First-principles data

When Mg5PdPb (P4/mmm, #123) is calculated with r2SCAN, the electric field gradient V_zz at Pb is -8.24 ×10²¹ V/m² and the asymmetry parameter η of the Pb EFG tensor is 0.00.